Simulation summary

ScZrRu2 in Fm-3m, no. 225, (1 1 0)-oriented surface, 9.0 Å thin film | r²SCAN-L | work function φ 4.06 eV
Mg4IrPtIn2 in P-6m2, no. 187, (11-20)-oriented surface, 11.5 Å thin film | HSE12 | work function φ 4.25 eV
Ti2Ta2C3 in C2/m, no. 12, (0 0 1)-oriented surface, 10.4 Å thin film | rMS-RPBEl | work function φ 3.03 eV
AgCuHgSiS4 in I-4, no. 82, (1 0 0)-oriented surface, 11.0 Å thin film | LDA | work function φ 5.70 eV
MgPtIn, (110)-cut slab, about 11 Å thick, with gallium in place of the outermost indium | PBEsol | work function φ 3.93 eV
Ti2Ni in I4/mmm, no. 139, (1 0 0)-oriented surface, 13.4 Å thin film | PBEsol | work function φ 3.73 eV
MgLaPd in P-62m, no. 189, (10-10)-oriented surface, 6.6 Å thin film | HISS | work function φ 2.71 eV
NbNi2Al5 in I4/mmm, no. 139, (1 0 0)-oriented surface, 9.8 Å thin film | PBEsol | work function φ 4.51 eV